crystal & system & theory & remark & thermodynamically stable charge state across the entire band gap of Si [e] \\
\hline
near-interface Si dangling bond with three O neighbours in SiO2/Si(001) (model 4) & 3.8 angstroms inside the SiO2 (amorphous) from interface 1 & HSE06 & one site in one model; shallow levels aren't counted & 1 \\